Calculated properties

- gaseous PH2(hmds), name: (bis(trimethylsilyl)amino)phosphine: binary-encounter-Bethe (BEB) theory on G0W0 levels//ωB97X-D3(BJ) (remark: not checked against measurements) 10 eV total electron ionisation (EI) cross-section 0.279 Å², 12 eV total electron ionisation (EI) cross-section 1.43 Å², 15 eV total electron ionisation (EI) cross-section 4.89 Å², 20 eV total electron ionisation (EI) cross-section 12.9 Å², 30 eV total electron ionisation (EI) cross-section 23.8 Å², 50 eV total electron ionisation (EI) cross-section 31.8 Å²
- VSi$_2$ in No. 180, B$_\text{i}$ diffusion, at the highest saddle for diffusion in three dimensions, B next to 3 Si and 3 V: r2SCAN ħω of B (softer of two modes perpendicular to the path, fixed host) 43 meV, energy ħω of the higher of the two B modes transverse to the diffusion path (frozen lattice) 132 meV
- amorphous HfO2 on amorphous InGaZn4O7, Hf atom (bonded to 5 O at 1.98 to 2.05 Å; 2.9 Å from the defect's centre; 1.2 Å into the amorphous HfO2 from the interface) at an O vacancy with added 2 H (charge +4; 1.0 Å into the amorphous InGaZn4O7 from the interface) in a stack: HSE06 ΔSCF (remark: atoms' shifts narrowly missed their lab check; one small model of the interface; includes a wider rearrangement of the stack; the passivant doesn't stay bonded at the defect; the frozen core made Hf's shifts 21% too large in test molecules) core-level shift (CLS) of Hf 4f from its mean binding energy inside the pristine (defect-free) amorphous HfO$_2$ 0.23 eV
- self-trapped holes (a peroxide at charge +2) in amorphous Ga-Zn oxide (Ga:Zn = 1:5), on atoms within a few Å of an O site at the top of the valence band, originally bonded to Zn at 1.90 Å, Zn at 1.98 Å, Zn at 1.98 Å, Zn at 2.01 Å: DD-PBE0 (remark: a learned potential made the glass; not checked against measurements, and a related check on crystals missed; one site in one model) transition level (+2/0) below E$_c$ 2.19 eV, transition level (+2/0) above E$_v$ 1.42 eV
- ZrSiO$_4$ in No. 141, Y$_\text{Zr}$-P$_\text{Si}$ complex, charge +1, spin 1/2, about Cs symmetry, nucleus: Si with 4 O at 1.59 to 1.69 Å, 1.69 Å from the atom with the most spin: HSE06 (remark: the isotropic part lacks core polarization) ²⁹Si isotropic hyperfine coupling constant 27.9 MHz, ²⁹Si dipolar hyperfine coupling T (A∥ = a$_{iso}$ + 2T) 1.05 MHz
- Ti(cyclo[CCHCHCHCH])(CH3)2Cp adsorbed on Si/Ti-terminated Ti5Si3(0001): RPBE//rev-vdW-DF2 (remark: the same calculation in rev-vdW-DF2 missed its lab check; the program warned about an electronic state; an adsorbate's ring lies on the surface, and has nearly left its metal) formation energy referenced to solid Ti and gas-phase CH$_4$ and H$_2$ 13.53 eV
- wurtzite AlN in P63mc, Ta on Al's site, net spin 0 μB at charge +2 and 1 μB at charge +1: DD-r2SCAN double donor level (+2/+1) above E$_v$ 3.79 eV, double donor level (+2/+1) below E$_c$ 2.85 eV
- amorphous indium zinc oxide with an atomic In:Zn ratio of 1:2, O atom (bonded to 1 In and 3 Zn; 3.07 Å from the defect) at an O vacancy holding two H (charge +2; as one H on metal and a hydroxyl; the missing O was bonded to 2 In and 2 Zn; nearest metals In at 2.1 Å, Zn at 2.1 Å, Zn at 2.4 Å, In at 2.8 Å and Zn at 3.0 Å): LAK on r2SCAN geometries (remark: such values missed their lab check; a learned potential made the glass) ¹⁷O NMR quadrupolar coupling parameter C_Q -2.60 MHz